Calculated properties

- tetragonal Bi1 Sb1 Zr4 [I4mm]: r2SCAN bulk modulus 108 GPa
- tetragonal Bi2 Cr1 Ti4 [I4/mcm]: r2SCAN (remark: metallic, and in good metals electrons carry most of the heat) bulk over shear modulus 1.47, longitudinal sound speed 4.20 km/s, transverse sound speed 2.51 km/s, mean sound speed 2.77 km/s, Debye temperature 303 K, minimum lattice thermal conductivity 0.69 W/(m K)
- CaCu5-type ThFe5: r2SCAN plasma frequency 4.08 eV, rms Fermi velocity 3.74 ×10⁵ m/s, resistivity times mean free path 12.5 ×10⁻¹⁶ Ω m², lowest plasma frequency 4.03 eV, highest plasma frequency 4.10 eV, resistivity times mean free path along best axis 11.8 ×10⁻¹⁶ Ω m²
- orthorhombic As2 Mn1 Sr2 [Cmc2_1]: r2SCAN+rVV10 net moment 0.0 μB/atom
- monoclinic O6 Ti1 Y2 Zn1 [P2_1/c]: r2SCAN hydrostatic bulk modulus 184 GPa
- rhombohedral C2 Cs2 Na1 O6 [R-3m]: r2SCAN wavelength (dip in reflectance) 580 nm, reflectance (dip in reflectance) 2 %
- LiAmSe2 [R-3m]: r2SCAN states at the Fermi level per eV per atom of its element (Am 6d) 0.089, states at the Fermi level per eV per atom of its element (Am 5f) 1.76, states at the Fermi level per eV per atom of its element (Se 4p) 0.34
- trigonal Br6 K1 Sr1 U1 [P-31c]: r2SCAN+U distance to the next valence band of its spin 0.00 eV, distance to the valence top of the other spin 2.47 eV
- tetragonal Ni3 Si4 Y2 Zn1 [P-4m2]: r2SCAN electrons per atom (filled shells, Si 3p) 3.1, band centre from the Fermi level (filled shells, Si 3p) -3.66 eV
- Zr3Sn2 [P4/mbm]: r2SCAN permittivity at 633 nm (ε1) 3.3, permittivity at 633 nm (ε2) 19
- tetragonal As5 Br1 Ca8 [I-4]: r2SCAN+rVV10 shifted to the HSE06 gap refractive index at long wavelengths 2.80, electronic permittivity 7.82, refractive index at 589 nm 3.33, birefringence at long wavelengths 0.032, birefringence at 589 nm 0.089, onset of direct absorption at 1 per μm 2.32 eV
- Y3NiAl [Pnma]: r2SCAN mean Bader charge (Y) 1.02 e, mean Bader charge (Ni) -2.40 e, mean Bader charge (Al) -0.65 e
- orthorhombic Al2 Mg1 Pt2 [Pmmn]: r2SCAN absorption of a small sphere in water (400 to 700 nm) 30 μm²/μm³, absorption of a small sphere in water (700 to 1350 nm) 3.5 μm²/μm³
- VFePt6 [P4/mmm]: r2SCAN (remark: metallic, and in good metals electrons carry most of the heat) bulk over shear modulus 2.41, longitudinal sound speed 4.67 km/s, transverse sound speed 2.41 km/s, mean sound speed 2.70 km/s, Debye temperature 328 K, minimum lattice thermal conductivity 0.88 W/(m K)
- vivianite-type Co3(PO4)2·8H2O: HSE06 sizes of the largest moments within atomic spheres (Co) 2.65 μB
- w-boron nitride: r2SCAN with spin–orbit coupling valence spin splitting 0.00 meV, conduction spin splitting 0.00 meV
- rhombohedral Cs1 Gd1 O2 [R-3m]: r2SCAN electrons per atom (filled shells, O 2p) 5.0, band centre from the valence band top (filled shells, O 2p) -1.20 eV
- trigonal In2 Y3 Zn1 [P-3m1]: r2SCAN width of hyperbolic range 0.00 eV, mean interband ε2 from 800 to 2500 nm 23
- cubic Mo1 Nb1 Ta1 V1 [F-43m]: r2SCAN largest spin moment within a sphere 1.47 μB
- Zr6Si2B [P-62m]: r2SCAN volume 19 Å³/atom
- cubic trisilicon octachloride (Si3Cl8) [F-43c]: r2SCAN+rVV10 electron density of states mass 13 m_e, effective density of conduction states at 300 K 1.1e+21 per cm³, distance to the next conduction band 0.00 eV, hole mass 39 m_e, hole density of states mass 26 m_e, effective density of valence states at 300 K 3.4e+21 per cm³
- orthorhombic Nd3 O7 Ru1 [Amm2]: r2SCAN hole mass (along b) 7.5 m_e, hole mass (along c) 11 m_e
- Hf2CrPd [P4/mmm]: r2SCAN net moment 0.3 μB/atom
- tetragonal Ca1 In1 Mg1 [P4/nmm]: r2SCAN plasma frequency 4.22 eV, rms Fermi velocity 6.06 ×10⁵ m/s, resistivity times mean free path 18.0 ×10⁻¹⁶ Ω m², lowest plasma frequency 1.91 eV, highest plasma frequency 4.99 eV, resistivity times mean free path along best axis 13.2 ×10⁻¹⁶ Ω m²
- trigonal Ca1 O6 Ru1 Sn1 [P-31c]: r2SCAN sizes of spin moments (with spin-orbit coupling, Ru) 1.12 μB, net spin moment (with spin-orbit coupling) 1.99 μB per formula unit
- monoclinic Mg1 S3 Si1 [P2_1/m]: r2SCAN with spin–orbit coupling valence spin splitting 0.00 meV, valence spin splitting coefficient α 0.00 eV Å, conduction spin splitting 0.00 meV, conduction spin splitting coefficient α 0.00 eV Å
- rhombohedral S1 Sc4 [R-3m]: r2SCAN shear modulus 36.1 GPa, Young's modulus 91.3 GPa, Poisson ratio 0.27, density 3.08 g/cm³, hydrostatic bulk modulus 65.3 GPa, universal anisotropy index 1.7
- rhombohedral S8 Yb1 Zr4 [R-3m]: r2SCAN resistivity times mean free path along worst axis 44.3 ×10⁻¹⁶ Ω m²
- hexagonal Ru3 W1 [P-6m2]: r2SCAN calculated band gap 0.0 eV
- triclinic H2 O6 Pu1 Sb1 [P-1]: r2SCAN volume 11 Å³/atom
- cubic Cd3 In1 [Pm-3m]: r2SCAN energy of formation 0.0 eV/atom
- tetragonal Al2 O1 Si1 [I-42d]: r2SCAN interband ε2 (0.5 eV) 0.01, interband ε2 (0.75 eV) 0.71, interband ε2 (1 eV) 1.8, interband ε2 (1.25 eV) 2.9, interband ε2 (1.5 eV) 15, interband ε2 (2 eV) 18